Calculated properties

Ba2ZrTiN4 (P4mm, no. 99) / DFT (r2SCAN) (remark: without LO-TO splitting) / highest Γ-point phonon frequency: 779 cm⁻¹
Tm2V2O7 (Fd-3m) / r2SCAN+U (remark: without LO-TO splitting) / highest Γ-point phonon frequency: 766 cm⁻¹
Gd3YO6 (Cmc2_1, no. 36) / DFT (r2SCAN) (remark: has imaginary modes; without LO-TO splitting) / highest Γ-point phonon frequency: 605 cm⁻¹
sigma-phase Ta2Al / DFT (r2SCAN) (remark: without LO-TO splitting) / highest Γ-point phonon frequency: 401 cm⁻¹
BaAg2S2 (P-3m1) / DFT (r2SCAN) (remark: without LO-TO splitting) / highest Γ-point phonon frequency: 256 cm⁻¹
CsNdTe2 (R-3m, no. 166) / r2SCAN+rVV10 (remark: without LO-TO splitting) / highest Γ-point phonon frequency: 146 cm⁻¹
LaAg2BiO2S2 (P4mm) / DFT (r2SCAN) (remark: without LO-TO splitting) / highest Γ-point phonon frequency: 452 cm⁻¹
PtGe2Te2S2 (C2/m, no. 12) / r2SCAN+rVV10 (remark: without LO-TO splitting) / highest Γ-point phonon frequency: 347 cm⁻¹
Cd2AsCl2 (P2_1/c, no. 14) / r2SCAN+rVV10 (remark: has imaginary modes; without LO-TO splitting) / highest Γ-point phonon frequency: 284 cm⁻¹
C9H11MnN9O2 (C2/c, no. 15) / r2SCAN+rVV10 (remark: without LO-TO splitting) / highest Γ-point phonon frequency: 3249 cm⁻¹
CaCl2·2H2O (Pbcn, no. 60) / r2SCAN+rVV10 (remark: without LO-TO splitting) / highest Γ-point phonon frequency: 3643 cm⁻¹
CaHgO2 (R-3m, no. 166) / DFT (r2SCAN) (remark: without LO-TO splitting) / highest Γ-point phonon frequency: 667 cm⁻¹